{"formula": "Sr₂TiRuO₆", "sg": "I4/m", "xc": "r²SCAN", "electric field gradient (EFG) Vzz at strontium nuclei [×10²¹ V/m²]": -1.02, "electric field gradient asymmetry η at the strontium nucleus": 0.00, "absolute value of eQV_zz/h at the strontium nucleus [MHz]": 7.53, "highest ν_NQR(Sr) [MHz]": 1.25, "electric field gradient (EFG) Vzz at titanium nuclei [×10²¹ V/m²]": 0.20, "electric field gradient asymmetry η at the titanium nucleus": 0.00}